Calculated properties

borophosphosilicate glass (Si28B6P4O75, B:P:Si = 3:2:14), one NH3 molecule, at one cell's bottleneck, in a ring of 9 Si, 1 B, 2 P and 12 O atoms, centred 2.25 Å from the nearest atom of the undisturbed glass, closest contact H to O 2.10 Å; r2SCAN+rVV10 (remark: not checked against measurements; the glass is a bond-switching model; the barrier is only a lower bound for its path; a lower path may be missing); percolation barrier for permeation through the glass, measured from the free gas: 0.08 eV; overall diffusion barrier along the optimal minimum-energy path (MEP) through the glass, referenced to the lowest-energy site: 1.55 eV; zero-point contribution to the permeation barrier: 0.08 eV
alpha-cristobalite SiO2 (101) surface, single silanol coverage 4.9 /nm², reaction O-GaEt2* + O3 → O-GaEt(CH2CH2-OOOH)* (oxidant's insertion; following O-H* + GaEt3 → O-GaEt2* + C2H6; the grafted Ga is bonded to one O and one OH of the surface), 1.63 nm² cell; rev-vdW-DF2//r2SCAN+rVV10 (remark: not checked against measurements; a higher saddle may lie on the way; a lower path may exist; an electron probably moves on adsorption; its electronic state is in doubt; one determinant describes ozone poorly; the surface has already gained unpaired spins); activation energy from the adsorbed state: 0.65 eV
hexagonal lanthanum(III) oxide, Co at the La position, charge -1, spin 3/2, about C3v symmetry, nucleus: Co with 4 O at 2.00 to 2.08 Å, part of the defect and with the most spin; HSE06 hybrid DFT; N↑ − N↓ in the atom's Voronoi cell: 2.731 electrons; s contribution to the site's PAW-sphere spin magnetisation: 0.016 electrons; net p-electron spin within the atom's projector augmented-wave sphere: 0.036 electrons; d-orbital spin population in the atom's PAW sphere: 2.631 electrons
Si substituting for Rh at the Σ3 (111)[1-10] symmetric tilt grain boundary in RhAl with the CsCl structure, one solute atom per 0.61 nm²; DFT (PBEsol) (remark: not checked against measurements; the fracture surfaces are metastable); solute-induced change in the work of separation per solute atom in the Rice-Wang model, lowest-energy site on either fracture surface (negative = embrittling): -1.35 eV
ZrCp2 adsorbed on Al-terminated D023-ZrAl3(110); optB88-vdW//rev-vdW-DF2 (remark: the same calculation in rev-vdW-DF2 missed its lab check); formation energy with Zr(s), CH4(g) and H2(g) as reference states: 8.71 eV
cubic Y2O3 in Ia-3, N on O's site next to a vacancy of Y, charge +1, spin 1/2, on the Y site with 6 O at a mean 2.28 Å, about C1 symmetry, nucleus: Y with 6 O at 2.21 to 2.43 Å and 1 N at 2.87 Å, 2.87 Å from the atom with the most spin; HSE06 hybrid DFT; N↑ − N↓ in the atom's Voronoi cell: 0.007 electrons; s contribution to the site's PAW-sphere spin magnetisation: -0.001 electrons; d-orbital spin population in the atom's PAW sphere: 0.006 electrons; atomic f spin population ρf (PAW sphere): 0.002 electrons
ordered Sc0.125Al0.875N in Cm, Li in an interstitial position, an ordered alloy; r2SCAN meta-GGA (remark: this charge state isn't settled); dNN(Li–N) at q = 0: 1.87 angstrom
interstitial H atom near the interface of SiO2 with GaN(1-100), 0.9 Å into the amorphous SiO2 from interface 2, bonded to 1 O at charge +1, bonded to 1 Si at charge -1; r2SCAN meta-GGA (remark: one site in one model; one charge is only metastable; its depth differs with its charge; the same calculation in HSE06 missed its lab check); (+1/-1) charge transition level above the VBM of GaN: 2.46 eV
4H-SiC in P63mc, vacancy of Si next to interstitial O, on the quasi-cubic site of Si, net spin 1 μB at charge -1 and 0 μB at charge -2, in a metastable form at charge -1; DD-r2SCAN (remark: the same atoms are lower as another defect; such values missed their lab check); energy released on relaxing charge state -1 from the equilibrium geometry of charge state -2 to its own: 0.42 eV; Huang-Rhys parameter for charge state -1, from the relaxed geometry of charge state -2: 5.6; effective phonon energy at charge -1, -1/-2 configuration coordinate: 68 meV; energy released on relaxing charge state -2 from the equilibrium geometry of charge state -1 to its own: 0.41 eV; Huang-Rhys parameter for charge state -2, from the relaxed geometry of charge state -1: 5.4; effective phonon energy at charge -2, -1/-2 configuration coordinate: 68 meV
step in which adsorbed Rh(CH2CHCH2)3 and adsorbed O react to give adsorbed Rh(CH2CHCH2)2(CH2CHCH) and adsorbed OH on Rh(100); optB88-vdW//rev-vdW-DF2 (remark: the same calculation in rev-vdW-DF2 missed its lab check; a bond is so stretched that an adsorbate may be little more than its pieces; the barrier may be far too high, as the path may not begin at the reactant's lowest pose); activation energy relative to the separately adsorbed reactants: 0.90 eV
antiparallel heterobilayer of MgCl2 (top) and HfS2 (bottom) at the halfway point of the slide from AbC AcB to AbC BaC, sites lettered from the bottom, anions in capitals, strained to a common lattice; HSE06-D3(BJ) on r2SCAN+rVV10 geometries (remark: not checked against measurements; sensitive to the layer spacing, which this method didn't relax); total energy relative to the AbC AcB stacking: 17.90 meV per unit cell
manganese substituting for aluminum at the Σ7 (321)[-111] symmetric tilt grain boundary in CsCl-type NiAl, one solute atom per 0.92 nm²; DFT (PBEsol) (remark: not checked against measurements); Rice-Wang change in work of separation per solute atom, solute left in its as-cleaved position (negative if embrittling): 0.20 eV
cubic diamond (carbon), Mg-Ge pair (Mg(C)–Ge(C)), net spin 1 μB at charge +1 and 0 μB at charge 0; HSE06 hybrid DFT (remark: it has rearranged away from the named sites); (+1/0) level relative to the valence band maximum: 0.49 eV; donor ionization energy (+1/0): 4.80 eV
HCOO* on Mo(110) at an EtCp precoverage of 2.3 nm⁻², 1.75 nm² cell; optB88-vdW//rev-vdW-DF2 (remark: the same calculation in rev-vdW-DF2 missed its lab check on clean surfaces); E_form (ref. H2O(g), CH4(g), H2(g)): -0.21 eV
bare Ni(111), Si atom (in SiH3; bonded to 3 H, and to 3 Ni of the surface) of the adsorbed product of the step SiH4 → SiH3* + H*, coverage 1.20 per nm²; PBEsol ΔSCF on r2SCAN+rVV10 geometries (remark: its lab check passed, but had no case like this; the product may have lower forms); EB(Si 2p3/2) (EF = 0, calibrated to one experimental line): 99.80 eV
a parallel bilayer of GaSe-type InTe sliding from AbbA BccB to AbbA CaaC stacking, sites lettered from the bottom, anions in capitals; r2SCAN+rVV10 (remark: not checked against measurements); C11 (2D, monolayer): 50.5 N/m; C12 (2D, monolayer): 13.4 N/m